Calculated properties

We ran rev-vdW-DF2 on r²SCAN+rVV10 geometries on one Pd adatom on freestanding perfect 1H-WSe$_2$ monolayer with the in-plane lattice expanded by 6% biaxially (remark: the same calculation in r2SCAN+rVV10 missed its lab check) and found that its binding energy at the most stable site, relative to the free atom (positive = bound) is 2.35 eV and its E$_{TS}$ (through-sheet penetration, free atom = 0) is -0.78 eV. We ran rev-vdW-DF2 on SiH2(NEt2)2 adsorbed on Mo(110), with half a layer of O in threefold hollows (2×1) (coverage 0.55 per nm², reacted: split into SiC8H21N2 (on O) and H (on Mo), 1 Si-H bond opened) (remark: not checked against measurements; other products may be lower) and found that its reactive adsorption energy E$_{ads}$ vs. gas-phase adsorbate (more negative = stronger binding) is -2.11 eV. We ran r²SCAN on r²SCAN+rVV10 geometries on an F atom (bonded to W; one of 3 alike) of intact adsorbed WF6 on am-Al$_2$O$_3$ with a surface F concentration of 7.2 at./nm² (coverage 0.90 per nm²) (remark: one small patch, and a learned potential made the glass; the surface is metastable, as it has a lower form; a bond of the surface opens; less sure, as electrons probably drifted into a level that the hole pulls down) and found that its Bader charge on core-ionised F, counting the hole's positive charge is 0.07 e and its number of electrons gained by the adsorbate on core-hole formation from Bader analysis, which overestimates the charge transfer is 0.23. When a Ga atom (bonded to 4 O at 1.81 to 1.89 Å) in amorphous oxide with a metal composition of In:Ga:Zn = 1:1:2 (defect-free, quenched sample 5) is calculated with LAK on r²SCAN geometries (remark: such values missed their lab check; a learned potential made the glass), the ⁷¹Ga quadrupole coupling C_Q (eQV_zz/h) is -11.6 MHz. When an H-occupied O vacancy in amorphous In-W oxide with In:W = 14:1 (charge +1, with H bonded to W at 1.88 Å, In at 2.05 Å, In at 2.27 Å, and 2.43 Å from the nearest O) is calculated with r2SCAN (remark: a learned potential made the glass; this method's wavenumbers just missed their lab check), the highest harmonic vibrational frequency of H is 1549 cm^-1 and the Bader charge on H is -0.50 e. We ran LAK with a full core hole on r²SCAN geometries on an O atom (neighbours Ga at 1.92 Å (which has 4 O), Zn at 1.99 Å (4 O), Ga at 2.06 Å (3 O), In at 2.39 Å (6 O); 3.6 Å from the defect) at an O vacancy (charge 0; the missing O was bonded to 3 Ga; nearest metals Ga at 1.6 Å, Ga at 1.8 Å, Ga at 2.4 Å, Zn at 2.7 Å and Ga at 3.5 Å) in amorphous In-Ga-Zn oxide (In:Ga:Zn = 1:2:1) (1 eV broadening, energy scale calibrated to ZnO's measured peak) (remark: such values missed their lab check; a learned potential made the glass) and found that its O K-edge XANES onset energy at σ = 0.25 Mb is 532.66 eV, its O K-edge absorption centroid position in the 528–548 eV window is 537.98 eV, its 1st peak energy in O K-XANES (of 2 peaks) is 534.3 eV and its absorption peak position E$_{peak}$ at the O K edge (peak 2 of 2) is 537.4 eV. When S on O's site in InGaZnO4 (P2/m) (Ga and Zn ordered in rows, charge +3, spin 1/2, on the O site with 3 In and 1 Zn at a mean 2.12 Å, about C1 symmetry, nucleus: S with 1 O at 1.63 Å, 1 Zn at 2.37 Å and 1 In at 2.49 Å, part of the defect and with the most spin) is calculated with PBEsol on HSE06 geometries (remark: this charge is never the stable one), the ³³S NQCC is 42.3 MHz and the site spin magnetisation (Voronoi-cell integration) is 0.442 electrons. We ran optB86b-vdW on r²SCAN geometries on dissolved Ta in WSi2 (I4/mmm) (rich limits set by the pure elements or spontaneous vacancies, ignoring other compounds) (remark: the same calculation in r2SCAN missed its lab check; may not be converged with the cell's size; this route is in doubt) and found that its equilibrium activation energy Q for diffusion via W vacancies in the W-rich limit, measured from its lowest-energy site is 9.60 eV and its equilibrium E$_a$ for W-vacancy-assisted diffusion from the ground-state site, Si-rich is 8.68 eV.